With one-shot HSE06 on r²SCAN+rVV10 orbitals and geometries, we obtain for an unsupported 8-cation-layer Hf0.5Zr0.5O2 (112) slab cleaved from the tetragonal P42/nmc phase (indexed on a 3.6 × 3.6 × 5.2 Å cell, Hf and Zr in alternate planes, with 3 HF taken up on each face per 37 Å² cell) (remark: not checked against measurements; it may have no barrier to the lower form; sensitive to the arrangement of H; only metastable; the k-mesh can miss a band edge) an electron affinity (from the bulk band edge, mean of both faces) of 1.88 eV.